| formula | space group | theory | ε_2^inter(0.5 eV) | ε_2^inter(0.75 eV) | ε_2^inter(1 eV) | ε_2^inter(1.25 eV) | ε_2^inter(1.5 eV) | ε_2^inter(2 eV) |
|---|---|---|---|---|---|---|---|---|
| CaHfN4Zr2 | Imma | DFT-r2SCAN | 18 | 6.3 | 4.7 | 2.6 | 2.4 | 1.4 |
| As2CaPd | Cmcm | DFT-r2SCAN | 7.1 | 4.2 | 10 | 17 | 14 | 12 |